Computed values

DFT-r2SCAN gives Ta5Co (Cmmm) a density of states N(E) averaged over approximately E_F ± 0.2 eV of 0.663 states/eV per atom, a spin polarization near E_F of -5.30 % and a maximum site-projected spin moment of 1.429 Bohr magnetons.

LAK predicts that Ba2Sb (I4/mmm, no. 139) (-1.5% axial strain along [110] at fixed cross-section) (remark: doubtful) has a density of states N(E) averaged over approximately E_F ± 0.2 eV of 0.417 states/eV per atom.

LDA (VWN) predicts that HfZn (P4/mmm, no. 123) (at the lattice parameters of TiZn) has a density of states N(E) averaged over approximately E_F ± 0.2 eV of 0.694 states/eV per atom and an average v_F of 5.032 10⁵ m/s.

rev-vdW-DF2 gives Ga3NAs2 (Imm2) a density of states N(E) averaged over approximately E_F ± 0.2 eV of 0.034 states/eV per atom.

SG4 predicts that TiIrGeSi (P4mm) (on the lattice of RuIrGeSi) has a density of states N(E) averaged over approximately E_F ± 0.2 eV of 0.533 states/eV per atom and an average v_F of 3.843 10⁵ m/s.

DFT-r2SCAN gives CuPt3 (P4/mmm, no. 123) (remark: doubtful) a density of states N(E) averaged over approximately E_F ± 0.2 eV of 1.315 states/eV per atom and an average v_F of 3.573 10⁵ m/s.

r2SCAN+rVV10 gives NiRuAl2 (I-4m2) a density of states N(E) averaged over approximately E_F ± 0.2 eV of 0.933 states/eV per atom and an average v_F of 2.358 10⁵ m/s.

MS-PBEl predicts that Y2CuAl (Fm-3m) has a density of states N(E) averaged over approximately E_F ± 0.2 eV of 0.712 states/eV per atom and an average v_F of 3.084 10⁵ m/s.

BEEF-vdW predicts that TiAl7 (P2/m, no. 10) (remark: doubtful) has a density of states N(E) averaged over approximately E_F ± 0.2 eV of 0.519 states/eV per atom.

DFT-r2SCAN predicts that CoCu7 (Fm-3m, no. 225) (remark: not the ground state) has a density of states N(E) averaged over approximately E_F ± 0.2 eV of 0.334 states/eV per atom, a spin polarization near E_F of -10.91 % and a maximum site-projected spin moment of 1.879 Bohr magnetons.

r2SCAN+SOC predicts that CoGe (P6/mmm, no. 191) has a density of states N(E) averaged over approximately E_F ± 0.2 eV of 0.374 states/eV per atom.

v2-sregTM gives Zr4AlSiN2 (P-6m2, no. 187) a density of states N(E) averaged over approximately E_F ± 0.2 eV of 0.395 states/eV per atom.

DFT-r2SCAN gives Co3N (P6322) a density of states N(E) averaged over approximately E_F ± 0.2 eV of 0.934 states/eV per atom, a spin polarization near E_F of -68.94 % and a maximum site-projected spin moment of 1.313 Bohr magnetons.

DFT-PBEsol gives HfTi5C3 (P31m) a density of states N(E) averaged over approximately E_F ± 0.2 eV of 0.721 states/eV per atom, a Voigt–Reuss–Hill shear modulus of 60.39 GPa, a VRH-averaged elastic modulus E of 158.1 GPa, a C11 of 338.6 GPa, a C12 of 58.80 GPa and a C13 of 51.41 GPa.

WC gives Ba3Y (P4/mmm, no. 123) (remark: doubtful: it relaxed to a cell whose proportions differ from the given one's by over 8%) a density of states N(E) averaged over approximately E_F ± 0.2 eV of 1.190 states/eV per atom and an average v_F of 2.940 10⁵ m/s.

vdW-DF-cx gives Zr3Ag2AuAl3 (P-62m) a density of states N(E) averaged over approximately E_F ± 0.2 eV of 0.658 states/eV per atom.

HSE03 gives MgScTiCSn (Pmmm, no. 47) ([010] axis strained uniaxially by +2.25%) a density of states N(E) averaged over approximately E_F ± 0.2 eV of 0.452 states/eV per atom, a total energy per atom referenced to zero strain of 4.555 meV per atom and a stress along the uniaxial loading direction (positive for tension) of 3.802 GPa.

r2SCAN-L gives ZrCoAl5 (P4/mmm, no. 123) a density of states N(E) averaged over approximately E_F ± 0.2 eV of 0.315 states/eV per atom.

LAK gives NbRu3 (I4/mmm) a density of states N(E) averaged over approximately E_F ± 0.2 eV of 0.976 states/eV per atom and an average v_F of 4.803 10⁵ m/s.

OFR2 predicts that Ge4PbC3 (P3m1, no. 156) (at the lattice parameters of Ge4SnC3) (remark: doubtful) has a density of states N(E) averaged over approximately E_F ± 0.2 eV of 0.213 states/eV per atom.

DFT (LDA) gives TiW2NbC4 (Pmm2, no. 25) a density of states N(E) averaged over approximately E_F ± 0.2 eV of 0.375 states/eV per atom.

vdW-DF3-opt1 gives CrB4 (Immm) (-1.6% biaxial strain in the (001) plane) a density of states N(E) averaged over approximately E_F ± 0.2 eV of 0.089 states/eV per atom, a total energy per atom referenced to zero strain of 8.050 meV per atom and a mean in-plane stress σ_∥ (positive = tensile) of -11.34 GPa.

DFT-HSE06 gives MoTaN (P4/nmm, no. 129) a density of states N(E) averaged over approximately E_F ± 0.2 eV of 0.307 states/eV per atom.

TPSS gives Ca2VO4 (I4/mmm) a density of states N(E) averaged over approximately E_F ± 0.2 eV of 0.298 states/eV per atom, a spin polarization near E_F of 85.90 % and a maximum site-projected spin moment of 0.781 Bohr magnetons.

DFT-r2SCAN predicts that V3GaO6 (R3, no. 146) has a density of states N(E) averaged over approximately E_F ± 0.2 eV of 0.341 states/eV per atom, a spin polarization near E_F of 100 % and a maximum site-projected spin moment of 1.667 Bohr magnetons.

DFT-HSE06 gives MnRhPtGa (F-43m, no. 216) a density of states N(E) averaged over approximately E_F ± 0.2 eV of 0.205 states/eV per atom, a spin polarization near E_F of 65.22 % and a maximum site-projected spin moment of 4.254 Bohr magnetons.

OFR2 gives Zr3CuAl3Ge2 (P-62m, no. 189) (remark: doubtful: the average over energy may be far from the value at the Fermi level itself, and can even change the other way) a density of states N(E) averaged over approximately E_F ± 0.2 eV of 0.306 states/eV per atom.

mBEEF gives LaScGa2 (P4/mmm, no. 123) ([001] axis strained uniaxially by -0.5%) a density of states N(E) averaged over approximately E_F ± 0.2 eV of 0.587 states/eV per atom, an average v_F of 3.993 10⁵ m/s, a total energy per atom referenced to zero strain of 0.054 meV per atom and a stress along the uniaxial loading direction (positive for tension) of -0.712 GPa.

DFT-PBEsol gives TaV2MoS6 (R3, no. 146) (pressurized to 5 GPa) a density of states N(E) averaged over approximately E_F ± 0.2 eV of 0.660 states/eV per atom.

OFR2 gives Ti2AgPtGa2 (P-6m2, no. 187) a density of states N(E) averaged over approximately E_F ± 0.2 eV of 0.773 states/eV per atom.

r2SCAN+SOC gives RuIr5 (Cmmm, no. 65) (under biaxial strain of +2% in the (001) plane) a density of states N(E) averaged over approximately E_F ± 0.2 eV of 0.889 states/eV per atom.

DFT-PBEsol gives CoInSi (P21/m, no. 11) (under biaxial strain of +2% in the (010) plane) a density of states N(E) averaged over approximately E_F ± 0.2 eV of 0.540 states/eV per atom, a total energy per atom referenced to zero strain of 8.051 meV per atom and a mean in-plane stress σ_∥ (positive = tensile) of 4.041 GPa.